First-principles data

At the DFT-r2SCAN level, 4H hexagonal elemental silver (remark: not checked against measurements) shows a product ρλ of resistivity and mean free path (constant mean free path, along a) of 8.49 ×10⁻¹⁶ Ω m², a product ρλ of resistivity and mean free path (constant mean free path, along c) of 8.82 ×10⁻¹⁶ Ω m² and a product ρλ of resistivity and mean free path (constant mean free path, averaged over directions) of 8.60 ×10⁻¹⁶ Ω m². At the DFT-HSE06 level, orthorhombic strontium zinc antimonide (SrZnSb2) (space group Pnma) (r2SCAN-relaxed structure, b < c < a) (remark: without dispersion, so weakly bound layers or chains may lie too far apart; its Fermi surface is small, so slight doping could change this greatly) shows a product ρλ of resistivity and mean free path (constant mean free path, along a) of 426 ×10⁻¹⁶ Ω m², a product ρλ of resistivity and mean free path (constant mean free path, along b) of 399 ×10⁻¹⁶ Ω m², a product ρλ of resistivity and mean free path (constant mean free path, along c) of 403 ×10⁻¹⁶ Ω m² and a product ρλ of resistivity and mean free path (constant mean free path, from the conductivity's mean over directions) of 409 ×10⁻¹⁶ Ω m².